First-principles data

Compound  Space group  System  Method  Remark  Result
β-silicon carbide  -  C-C pair (CSi–CSi), 3C polytype, charge +1, Cs symmetry, local vibrational mode: the 3rd highest of 5, mostly of atoms other than the defect's C and C, in a phonon gap  r²SCAN  its lab check passed, but had no case like this  harmonic vibrational frequency 699 cm⁻¹; harmonic frequency with both ¹²C atoms of the defect replaced by ¹³C 698 cm⁻¹
amorphous In-Ga-Zn oxide (In:Ga:Zn = 2:3:1)  -  metal with a share of the trapped electrons at an O vacancy holding one H (charge -1; with two electrons trapped on metals)  HSE06 on r2SCAN geometries  such values missed their lab check, which had only other elements; a learned potential made the glass; some sites may ionize in a larger cell; some sites aren't minima in HSE06; some sites include a lasting rearrangement of the glass; most sites are probably less stable than at charge +1  average absolute ¹¹⁵In quadrupole coupling constant C_Q for the 3 sites where In is bonded to 5 O 237 MHz
reaction Al(CH3CH(CH2)CH3)(EtCp)* → Al(CH3CH(CH2)CH3)* + (EtCp)* on Al-terminated NiAl(100)  -  -  rev-vdW-DF2  this method puts whole depositions too far uphill; an adsorbate's ring lies on the surface, and has nearly left its metal  reaction energy with each species adsorbed separately -1.13 eV
am-HfO₂ with a surface F concentration of 6.7 at./nm²  -  surface Hf atom (bonded to 3 F and 3 O, and to Cl of the adsorbate; 2.6 Å below the adsorbate-free surface's top heavy atom) beside intact adsorbed TiCl4, adsorbed at an areal density of 0.84/nm²  HSE06 ΔSCF on r2SCAN+rVV10 geometries  its lab check passed, but had no case like this; one small patch, and a learned potential made the glass; the surface is metastable, as it has a lower form; a bond of the surface opens; less sure for a transition metal in a compound  ΔBE(Hf 4f7/2) vs. the substrate peak 0.39 eV
a Si vacancy with added H near the interface of SiO2 on 4H-SiC(11-20)  -  2.3 Å into the 4H-SiC from interface 1  r²SCAN  one site in one model; one charge is only metastable; the same calculation in HSE06 missed its lab check  defect level (-2/-3) above EV of 4H-SiC 2.66 eV
amorphous In-Ga oxide (In:Ga = 1:1)  -  In atom (bonded to 6 O; 3.24 Å from the defect) at interstitial H (charge -1; as a hydroxyl; nearest metals Ga at 2.4 Å, In at 2.5 Å, In at 2.6 Å, Ga at 3.1 Å and In at 3.2 Å)  r²SCAN  such values missed their lab check, which had only other elements; a learned potential made the glass; metals trap two of the electrons, and in HSE06 such forms are almost never as stable as charge +1; includes a lasting rearrangement of the glass  quadrupole coupling constant C_Q of ¹¹⁵In 299 MHz; EFG asymmetry parameter η 0.23
clean TiN(100) slab  -  Sn atom (in C6H18N3Sn; bonded to 3 N) of the adsorbed product of the step Sn(NMe2)4 → Sn(NMe2)3* + NMe2*, adsorbed at an areal density of 0.86/nm²  r2SCAN ΔSCF on r2SCAN+rVV10 geometries  not checked against measurements; the product may have lower forms  core-level Sn 3d5/2 binding-energy shift (relative to Sn bonded to 4 N in gaseous Sn(NMe2)4, after adding the adsorbate-free surface's work function) -1.93 eV; initial-state part of the Sn 3d5/2 shift (relative to Sn bonded to 4 N in gaseous Sn(NMe2)4, after adding the adsorbate-free surface's work function) -0.09 eV; final-state (screening) part of the Sn 3d5/2 shift (relative to Sn bonded to 4 N in gaseous Sn(NMe2)4, after adding the adsorbate-free surface's work function) -1.84 eV
tungsten diselenide (WSe₂)  -  W recoil, 2H polytype (6 Se neighbours), 150-atom box at 0 K on the r2SCAN+rVV10 lattice, knock-on aimed ~3° off one bond and away from its partner, 42° from head-on at a bonded neighbour, 47° from the c axis, clearing the Se atom 3.9 Å ahead by 1.4 Å, single 24.8 eV knock-on run  HSE06 on r2SCAN geometries  not checked against measurements; run without spin, though a magnetic state lies lower  stored energy of the relaxed damage 10.48 eV
V_N near the Si₃N₄/GaN(11̄00) interface  -  GaN side of interface 2, depth 6.3 Å, 4 Ga first neighbours  r²SCAN  one site in one model; one charge is only metastable; the same calculation in HSE06 missed its lab check  thermodynamic charge-state transition energy (0/-1) from the valence band top of GaN 2.53 eV
beta-gallium oxide  C2/m, monoclinic  Fe-Cl pair (FeGa–ClO), charge +1, spin 5/2, on the O site with 3 Ga at a mean 1.91 Å and the Ga site with 6 O at a mean 2.00 Å, about C1 symmetry, nucleus: Fe with 5 O at 1.93 to 2.13 Å and 1 Cl at 2.40 Å, part of the defect and with the most spin  HSE  -  ∫(ρ↑ − ρ↓) dV over the atom's Voronoi cell 4.276 electrons; PAW-sphere s spin population of the atom 0.013 electrons; site-projected net spin of p character (PAW sphere) 0.024 electrons; d-projected spin magnetization within the atom's PAW sphere 4.197 electrons
ZnS  F-43m  N on S's site at the S core of the 30° Shockley partial, Burgers vector 1/6⟨112⟩, line along ⟨110⟩, glide plane (111), core structure: glide set, unreconstructed, one defect per 15.2 Å of line  r²SCAN  this method missed its lab check in Si; includes the potential of a charged line, which depends on the cell  defect–dislocation binding energy for q = -1, positive for attraction -0.41 eV
perovskite-type KNbO₃  -  (001) epilayer with 0% biaxial strain, sp. gr. R3m, pseudocubic a ≤ b  GGA-PBEsol  the same calculation in r2SCAN+rVV10 missed its lab check; the cell is polar, so this may be a frozen ferroelectric's response; r2SCAN+rVV10 missed a lab check of how strain shifts anatase's soft mode  relative contribution of the soft mode to the lattice dielectric constant along a 0.72; soft-mode fraction of the ionic dielectric constant along b 0.72
α-alumina  -  O-Hf pair (Oᵢ–Hf_{Al}), charge 0, spin 1/2, about C1 symmetry, nucleus: O with 2 O at 1.88 to 2.12 Å, 2 Al at 1.89 to 1.91 Å and 1 Hf at 2.08 Å, part of the defect, 1.88 Å from the atom with the most spin  DD-PBE0 on HSE06 geometries  this charge is never the stable one  isotropic part of the ¹⁷O hyperfine tensor -122 MHz; ¹⁷O anisotropic hfi parameter (A∥ − a)/2 -69.8 MHz; ¹⁷O quadrupolar coupling constant CQ -6.13 MHz; ∫(ρ↑ − ρ↓) dV over the atom's Voronoi cell 0.400 electrons
hexagonal palladium silicide (Pd₂Si)  P6̄2m, hexagonal  vacancy-mediated Ir diffusion, substitutional on the Pd site, paired with V_Pd  RPBE on r2SCAN geometries  not checked against measurements; activation energies built on it missed their lab check  energy barrier for migration parallel to [001] 1.35 eV; upper bound on the 3D migration barrier 1.58 eV; highest transition-state energy among the impurity hops, referenced to the ground-state impurity–vacancy complex 1.35 eV
diamond cubic silicon  -  Pt-Ge pair (PtSi–GeSi), N↑ − N↓ equivalent to 1 μB at q = +1 and 0 μB at q = 0  r²SCAN  the spin is unsure; the pair isn't bound at some charges  mass-weighted displacement ΔQ between charge states +1 and 0 2.91 amu^½ Å; ΔR_max between charge states +1 and 0 0.19 Å
SiH₃CH₃(ads) → CH₃(ads) + SiH₃(ads) on Si-terminated MoSi₂(112) (tetragonal phase) precovered with 8.1×10¹⁴ Cl atoms/cm²  -  surface cell area 1.24 nm²  r2SCAN+rVV10//rev-vdW-DF2  the same calculation in rev-vdW-DF2 missed its lab check on clean surfaces' barriers; the surface itself rearranges; the layer has a lower arrangement that the search missed; the layer rearranges into a higher form than its reference, and a lower one may exist; may include a further rebuilding of the surface  forward activation barrier from the adsorbed reactant 2.67 eV
cubic boron nitride (BN)  F4̄3m, cubic  Mg-C pair (MgB–CB), charge +1, spin 1/2, about Cs symmetry, nucleus: N with 4 B at 1.56 to 1.57 Å, 2.33 Å from the atom with the most spin, mean of 2 alike  HSE  -  ¹⁴N isotropic hyperfine coupling constant 5.28 MHz; ¹⁴N dipolar HFCC A_dip (A∥ = A_iso + 2A_dip) 4.67 MHz; ¹⁴N nuclear quadrupole coupling constant 0.61 MHz; EFG asymmetry parameter η 0.07; ∫(ρ↑ − ρ↓) dV over the atom's Voronoi cell 0.072 electrons; PAW-sphere s spin population of the atom 0.003 electrons
adsorbate-free (100) surface of Si₀.₅Ge₀.₅ with p(2×2)-ordered tilted dimers  -  C atom (bonded to O, and to Si of the surface) of intact adsorbed CO, adsorbed at an areal density of 0.82/nm²  r2SCAN ΔSCF on r2SCAN+rVV10 geometries  one random arrangement of the alloy; less sure, as electrons probably drifted into a level that the hole pulls down  C 1s BE (vs. E_vac of the adsorbate-free surface, one-point calibration to experiment) 291.58 eV
amorphous InGaZnO₄ surface with 6.9 OH groups per nm²  -  band of the antisymmetric C-H stretch of CH3 bonded to Al (2 modes per cell) at the reacting site before the step O-AlMe(OiPr)* + H2O → O-Al(OH)(OiPr)* + CH4 (earlier: AlMe2(OiPr) monomer binds at O-H and loses Me as CH4), cell area 1.2 nm²  r2SCAN+rVV10  not checked against measurements; one small patch, and a learned potential made the glass  IIR per cell (E ⊥ surface) 1.1 km/mol
clean (100) facet of the cubic polymorph of TaN (distorted structure)  -  surface Ta atom (bonded to 3 N, and to O of the adsorbate; 0.1 Å above the adsorbate-free surface's top heavy atom) beside adsorbed atomic O, adsorbed at an areal density of 0.65/nm²  r2SCAN ΔSCF on r2SCAN+rVV10 geometries  its lab check passed, but had no case like this; the thin slab distorts; the surface is metastable, as it has a lower form; a lower magnetic state wasn't used; the slab is probably too thin, so it may be 0.4 eV off; its calibration, in a metal, may not carry over; a bond of the surface opens  Ta 4f7/2 core-level binding energy relative to EF (calibrated against one experimental peak) 24.26 eV
HZO (HfZrO₄)  Pc, monoclinic  Y-Sc pair (YZr–ScHf), alloy with ordered site occupancies, energetically preferred defect structure taken separately for each charge  HSE  the pair may not be bound; not checked against measurements  P_min (q = -2, EF at VBM), lowest principal value of the elastic dipole tensor Pij (P > 0 for expansion) 5.1 eV; middle eigenvalue of the elastic dipole tensor, charge state -2, EF at the valence band maximum (positive for lattice expansion) 12.3 eV; maximum eigenvalue of the elastic dipole tensor Pij for q = -2 and EF = E_VBM (positive = expansive) 15.7 eV
diamond (carbon)  -  H-As pair (Hᵢ–As_{C}), spin magnetic moments of 1 and 0 μB in charge states +1 and 0, respectively, metastable in charge state 0  r²SCAN  the pair isn't bound at some charges; this method missed its lab check  (+/0) level relative to the valence band maximum 2.25 eV; (+/0) level's depth below the conduction band minimum 2.11 eV
β-Si3N4(0001) with 6.0 NH2 and 6.0 NH per nm²  -  etch step (*N)2SiF2 + HBr(g) → (*N)SiBrF2 + *NH (HBr breaking the Si-N back bond; once the site has reacted with 1 HF; the site also has a dative bond to *NH2), 1.50 nm² cell  r2SCAN+rVV10  not checked against measurements; a proton is already shared or passed in the adsorbed state  ΔE_ads before reaction (negative if bound) -1.31 eV
cubic boron arsenide  -  interstitial K atom (Kᵢ)  DD-RSH-CAM  this charge state isn't settled  nearest-neighbor K-As distance (charge state -1) 2.44 Å
acid-hydrolytic rupture of the Si–N linkage of Si(NH₂)₃-NH₂ (a molecular model of silicon nitride) by H₃O⁺ in aqueous media  -  6 additional explicit water molecules, 1 M etchant, associative mechanism  ωB97M-V/C-PCM//B3LYP-D4  this method missed its lab check  G(product complex) − G(separated reactants) at 25 °C -147.6 kJ/mol
the aqueous cleavage of the Si-O bond of Si(OH)F2-OSiH3 (a cluster model of SiO2) by H3PO4  -  1 further explicit water, etchant at 1 mol/L, associative path  DLPNO-CCSD(T)/CBS//B3LYP-D4 plus ωB97M-V/SMD solvation  this method missed its lab check  free energy of the pre-reaction complex with respect to the isolated reactants at 25 °C 20.6 kJ/mol; ΔG(INT1, adduct) at 25 °C relative to separated reactants 37.0 kJ/mol; G(INT2, adduct) − G(separated reactants) at 25 °C 58.8 kJ/mol; ΔG(TS3, Si–O cleavage) vs. separated reactants at 25 °C 59.3 kJ/mol; G(product complex) − G(separated reactants) at 25 °C 37.4 kJ/mol
magnesium substituting for Cu at the (211) twin boundary in θ-CuAl₂  -  1.36 at/nm² of solute  LAK + Landauer transport  the same calculation in r2SCAN missed its lab check on pure metals' clean boundaries; may include another fault beside the boundary; a lower, rearranged form isn't counted; may not be converged  ΔγGB (specific resistance change from the clean GB) 0.021 fΩ m²; Sharvin-corrected specific resistance 0.969 fΩ m²; electron reflection coefficient R (mean) 47.4 %; Landauer conductance per unit cross-sectional area 0.4898 ×10¹⁵ S/m²
the aqueous cleavage of the Si-N bond of Si(NHSiH3)2F-NHSiH3 (a cluster model of silicon nitride) by acetic acid  -  3 further explicit waters, etchant at 1 mol/L, associative path  ωB97M-V/SMD//B3LYP-D4  this method missed its lab check  electronic energy of the reactant complex relative to the isolated reactants -33.4 kJ/mol; electronic energy ΔE of the first TS (formation of the silicon-oxygen bond) with the isolated reactants as zero -8.3 kJ/mol; ΔEel(separated reactants → intermediate adduct) -52.4 kJ/mol; electronic energy of the silicon–nitrogen bond cleavage transition state (TS2) referenced to the infinitely separated reactants -19.7 kJ/mol; electronic energy change from the isolated reactants to the product complex -76.7 kJ/mol
non-crystalline In-Ga oxide of metal composition In:Ga = 3:1  -  In atom (neighbours O at 2.08, 2.09, 2.10, 2.14 and 2.20 Å; nearest metal In at 3.16 Å; 4.67 Å from the defect) at an O vacancy (charge +1; the missing O was bonded to 2 In and 1 Ga; nearest metals Ga at 1.7 Å, In at 2.3 Å, In at 2.4 Å, In at 3.1 Å and Ga at 3.5 Å)  HSE06 on r2SCAN geometries  not checked against measurements; a learned potential made the glass; this method's Ga and In couplings were 30 to 70% too small in two measured radicals; the isotropic part lacks core polarization; this form is never the stable one in HSE06  a_iso(¹¹⁵In) 51.3 MHz; ¹¹⁵In hyperfine interaction along the principal axis of weakest coupling 48.9 MHz; principal value of A(¹¹⁵In) with the second-largest magnitude 49.2 MHz; ¹¹⁵In hyperfine interaction along the principal axis of strongest coupling 55.7 MHz
amorphous mixed oxide of indium, gallium and zinc in the atomic proportions 3:1:1  -  O atom (bonded to 2 In and 1 Ga; 3.43 Å from the defect) at interstitial H (charge +1; as a hydroxyl; nearest metals Zn at 2.4 Å, In at 2.6 Å, In at 2.7 Å, In at 2.8 Å and In at 3.4 Å)  r²SCAN  such values missed their lab check; a learned potential made the glass  C_Q (e²qQ/h) of ¹⁷O 5.24 MHz; EFG asymmetry parameter η 0.60
polar orthorhombic (Pca21) HfO2 with Se on 6.25% of the anion sites  -  stress-free, Hf32O60Se4 cell  r²SCAN  not checked against measurements  orientationally averaged ε∞ 5.28
reaction Rh(acac)(cod)* → Rh(cyclo[CH2CH2CHCHCH2CHCHCH])(acac)* + H* on Rh(111) precovered with 4.5 C2H5 per nm²  -  1.57 nm² cell, acac: acetylacetonate, cod: 1,5-cyclooctadiene  rev-vdW-DF2  this method missed its lab check on clean surfaces' barriers; it binds differently on the clean surface  TS energy shift, covered minus clean surface, gas-referenced 2.02 eV